Simulation summary

Zr3Pd2Al (P4/mmm), Hf_Zr center (next to 4 Al, 4 Pd and 4 Zr), site fraction 1/12 by DFT (PBEsol) -> substitution energy 0.12 eV
Sr2Pt3AgSn4 (P-4m2), Pd_Pt center (4-fold site), site fraction 1/12 by r2SCAN meta-GGA -> substitution energy 0.15 eV
VNiP (P-62m), O_P center (3-fold site), site fraction 1/9 by r2SCAN meta-GGA -> substitution energy 1.43 eV
SmCoGa5 (P4/mmm), Sn_Ga center (3-fold site), site fraction 1/20 by DFT (PBEsol) (remark: not the ground state) -> substitution energy 0.22 eV